Within rev-vdW-DF2, beta-PbO in Pbcm (at 4 GPa) (remark: doubtful) is found to have a direction-averaged hole mass m_h (harmonic mean) of 1.693 m0.
Within rev-vdW-DF2, trigonal Al2Bi2Se5 in P-3m1, #164 is found to have a N(E) within ~0.2 eV of E_F of 0.295 states/eV per atom.
monoclinic ordered Ta2.5Nb0.5S4 in Pm, #6 was studied in r2SCAN, where its lattice constant a equals 9.649 angstrom, its b-axis length equals 3.341 angstrom, its unit cell dimension c equals 9.660 angstrom, its density equals 7.718 g/cm3, its average nearest-neighbour interatomic distance equals 2.477 angstrom and its lattice parameter β (conventional cell) equals 120.0 deg.
Within HSE06, tetragonal IrRu7 in I4/mmm, #139 is found to have a N(E) within ~0.2 eV of E_F of 0.683 states/eV per atom.
Within PBEsol, Au2AgCu2In in P3m1 is found to have a volume per atom of 16.0 A^3/atom.
Within PBEsol, monoclinic AlAu3O6 in C2/m, #12 (-1% uniaxial strain along [010]) is found to have a calculated band gap of 0.99 eV.
Within SevenNet-l3i5 (machine-learned potential), ZrRhAl5 in P4/mmm (-0.8% biaxial strain in the (100) plane) is found to have a volume per atom of 17.3 A^3/atom.
tetragonal Ag2BeGeS4 in I-4, #82 was studied in PET-OMat-S (machine-learned potential), where its C44 equals 26.57 GPa, its Poisson's ratio ν_H in the Hill approximation equals 0.339, its polycrystalline longitudinal elastic wave velocity v_l equals 4.673 km/s, its S-wave velocity of the polycrystalline material equals 2.306 km/s and its Debye temperature derived from elastic moduli equals 283.2 K.
tetragonal Ac2AlCrO6 in P4/mmm, #123 was studied in r2SCAN (remark: not the ground state), where its electron effective mass m* equals 0.74 m0.
A sheet of ZrSe3 (+4.8% biaxial strain in its plane) was studied in r2SCAN, where its average nearest-neighbour interatomic distance equals 2.552 angstrom, its separation of the outermost nuclei along the surface normal equals 6.010 angstrom, its shortest bond length from Zr to its first coordination sphere equals 2.762 angstrom and its first-shell Zr bond distance (max.) equals 3.016 angstrom.
rhombohedral C7Ta4Zr3 in R3m, #160 was studied in LAK (remark: doubtful: it includes the strain energy of another functional's geometry), where its formation energy from the elements equals -0.82 eV per atom.
Within PBEsol+DMFT, rhombohedral CaFeO6Sb2 in R3, #146 (on the lattice of CaFeBi2O6) is found to have a calculated band gap of 1.75 eV.